Computed values

crystal  symmetry  system  theory  ionization energy [eV]
BNa<sub>2</sub>O<sub>5</sub>U  Cmcm  (100) surface, terminated by NaO over UO<sub>3</sub>B, from the bulk band edges  r²SCAN+U  4.43